Calculated properties

Q: What does RPBE give for Pt/Pd/Rh(111) at −1.2% strain, 150 °C?
A: The d-band center relative to the Fermi level is -2.24 eV and the minimum exchange energy with the second layer is 0.00 eV.

Task: estimate the evGW0 result for NaLiSc2O4 (space group R-3m).
Answer: calculated electronic band gap 7.27 eV

Q: What does DFT-r2SCAN give for the (103) BaAl2Sn2 surface (space group I4/mmm)?
A: The specific surface energy is 0.40 J/m^2.

Task: estimate the DFT-r2SCAN result for an interstitial hydrogen atom in Sr2Pd6Sb (space group C2/m).
Answer: binding energy for single-H insertion 0.50 eV, V(host + one H atom) − V(host) 4.4 Å3 and change in total magnetic moment of the cell on adding one H atom 0.00 Bohr magnetons